Calculated properties

gaseous n-C5H12, name: pentane | ωB97X-D3(BJ) | C-H bond distance 1.103 angstrom | bond distance R(C-C) 1.528 angstrom
gaseous tBuCOOH, name: pivalic acid | ωB97X-D3(BJ) | C-H bond distance 1.101 angstrom | C-C bond length (min.) 1.527 angstrom | largest bonded C–C distance 1.540 angstrom | shortest C–O bond distance 1.206 angstrom | longest C-O bond 1.357 angstrom | O-H bond distance 0.971 angstrom
gaseous benzotriazole⁻, doublet, anion of: benzotriazole | ωB97X-D3(BJ) (remark: more diffuse functions might bind the anion more; the ion is at best metastable) | C-H bond distance 1.096 angstrom | C-C bond length (min.) 1.396 angstrom | largest bonded C–C distance 1.435 angstrom | shortest C–N bond distance 1.350 angstrom | longest C-N bond 1.358 angstrom | N-H bond distance 1.002 angstrom
H added to a threefold-coordinated C atom (bonded to three Si) near the 4H-SiC(11-20)–SiO2 interface, 0.9 Å on the 4H-SiC side of interface 2 | r2SCAN meta-GGA (remark: one site in one model; this method missed its lab check) | C–H separation at charge state 0 1.092 angstrom | harmonic C-H stretch frequency at charge 0 3080 cm-1 | anharmonic ν(C-H), q = 0 2963 cm-1 | harmonic ν(C-D) at q = 0 2261 cm-1 | anharmonically corrected C-D stretch wavenumber for charge state 0 2198 cm-1
gaseous PhPO3H2⁻, doublet, anion of: phenylphosphonic acid | ωB97X-D3(BJ) (remark: the ion is at best metastable) | C-H bond distance 1.096 angstrom
gaseous (SiMe2O)3, name: hexamethylcyclotrisiloxane | ωB97X-D3(BJ) | C-H bond distance 1.101 angstrom | Si-C bond distance 1.856 angstrom | Si-O bond distance 1.645 angstrom
gaseous triaz, name: the neutral radical of the 1,3-diisopropyltriazenido ligand | ωB97X-D3(BJ) | C-H bond distance 1.101 angstrom | C-C bond length (min.) 1.525 angstrom | largest bonded C–C distance 1.530 angstrom | C-N bond distance 1.475 angstrom | bond distance R(N-N) 1.251 angstrom
gaseous (SiMeCl2)2⁻, doublet, anion of: 1,1,2,2-tetrachloro-1,2-dimethyldisilane | ωB97X-D3(BJ) | C-H bond distance 1.101 angstrom | Si-C bond distance 1.877 angstrom | shortest Si–Cl bond distance 2.120 angstrom | longest Si-Cl bond 2.195 angstrom | silicon–silicon distance 2.349 angstrom
Si dangling bond (backed by two Ge and one O) with added CH3 near the interface of HfO2/SiO2 on Si0.75Ge0.25(001) strained to Si, depth 0.4 Å in Si0.75Ge0.25, interface 4 = lower (001) Si0.75Ge0.25 face meeting SiO2 | r2SCAN meta-GGA (remark: one site in one model; this method missed its lab check) | C–H separation at charge state 0 1.094 angstrom | harmonic C-H stretch frequency at charge 0 3058 cm-1 | anharmonic ν(C-H), q = 0 2941 cm-1 | harmonic ν(C-D) at q = 0 2245 cm-1 | anharmonically corrected C-D stretch wavenumber for charge state 0 2182 cm-1
gaseous c-C6H12, name: cyclohexane | ωB97X-D3(BJ) | C-H bond distance 1.106 angstrom | bond distance R(C-C) 1.532 angstrom
gaseous tBuSH, name: tert-butanethiol | ωB97X-D3(BJ) | C-H bond distance 1.102 angstrom | bond distance R(C-C) 1.533 angstrom | C-S bond distance 1.832 angstrom | S-H bond distance 1.343 angstrom
gaseous triazole⁺, doublet, cation of: 1,2,4-triazole | ωB97X-D3(BJ) | C-H bond distance 1.083 angstrom | shortest C–N bond distance 1.319 angstrom | longest C-N bond 1.424 angstrom | N-H bond distance 1.019 angstrom | bond distance R(N-N) 1.276 angstrom
gaseous SiH3CH2SiH2Me, name: 1,3-disilabutane | ωB97X-D3(BJ) | C-H bond distance 1.102 angstrom | shortest C–Si bond distance 1.866 angstrom | longest C-Si bond 1.872 angstrom | Si-H bond distance 1.489 angstrom
gaseous triazole, name: 1,2,4-triazole | ωB97X-D3(BJ) | C-H bond distance 1.080 angstrom | shortest C–N bond distance 1.315 angstrom | longest C-N bond 1.363 angstrom | N-H bond distance 1.006 angstrom | bond distance R(N-N) 1.348 angstrom
gaseous PhPO3H2⁺, doublet, cation of: phenylphosphonic acid | ωB97X-D3(BJ) | C-H bond distance 1.095 angstrom
gaseous HCNH⁻, singlet, anion of: iminomethyl radical | ωB97X-D3(BJ) | C-H bond distance 1.133 angstrom | carbon–nitrogen distance 1.304 angstrom | N-H bond distance 1.025 angstrom
C on O's site with added H near the interface of amorphous SiO2 on amorphous InGaZnO4 (model 2), at a depth of 1.7 Å in amorphous SiO2 from interface 1 | r2SCAN meta-GGA (remark: one site in one model; this method missed its lab check) | C–H separation at charge state +1 1.099 angstrom | harmonic C-H stretch frequency at charge +1 2986 cm-1 | anharmonic ν(C-H), q = +1 2860 cm-1 | harmonic ν(C-D) at q = +1 2192 cm-1 | anharmonically corrected C-D stretch wavenumber for charge state +1 2124 cm-1
gaseous HC3N⁻, doublet, anion of: cyanoacetylene | ωB97X-D3(BJ) | C-H bond distance 1.097 angstrom | C-C bond length (min.) 1.289 angstrom | largest bonded C–C distance 1.385 angstrom | C-N bond distance 1.169 angstrom
gaseous n-C4H10, name: butane | ωB97X-D3(BJ) | C-H bond distance 1.103 angstrom | bond distance R(C-C) 1.528 angstrom
gaseous nPrCOOH, name: butyric acid | ωB97X-D3(BJ) | C-H bond distance 1.102 angstrom | C-C bond length (min.) 1.512 angstrom | largest bonded C–C distance 1.528 angstrom | shortest C–O bond distance 1.206 angstrom | longest C-O bond 1.355 angstrom | O-H bond distance 0.971 angstrom
gaseous tBuOH, name: tert-butanol | ωB97X-D3(BJ) | C-H bond distance 1.101 angstrom | C-C bond length (min.) 1.526 angstrom | largest bonded C–C distance 1.532 angstrom | C-O bond distance 1.437 angstrom | O-H bond distance 0.964 angstrom
gaseous EtC≡CEt, name: 3-hexyne | ωB97X-D3(BJ) | C-H bond distance 1.101 angstrom | C-C bond length (min.) 1.210 angstrom | largest bonded C–C distance 1.533 angstrom
gaseous n-C3F7OCH3, name: heptafluoropropyl methyl ether | ωB97X-D3(BJ) | C-H bond distance 1.099 angstrom | shortest C–O bond distance 1.344 angstrom | longest C-O bond 1.438 angstrom | shortest C–F bond distance 1.337 angstrom | longest C-F bond 1.360 angstrom | bond distance R(C-C) 1.560 angstrom
carbon substituting for silicon with added hydrogen close to the interface between SiO2 and Si(001), depth in Si = 3.8 Å, relative to interface 1 | r2SCAN meta-GGA (remark: one site in one model; this method missed its lab check) | C–H separation at charge state 0 1.114 angstrom | harmonic C-H stretch frequency at charge 0 2702 cm-1 | anharmonic ν(C-H), q = 0 2427 cm-1 | harmonic ν(C-D) at q = 0 1984 cm-1 | anharmonically corrected C-D stretch wavenumber for charge state 0 1842 cm-1
gaseous (CH2SiH2)3, name: 1,3,5-trisilacyclohexane | ωB97X-D3(BJ) | C-H bond distance 1.104 angstrom | C-Si bond distance 1.869 angstrom | Si-H bond distance 1.490 angstrom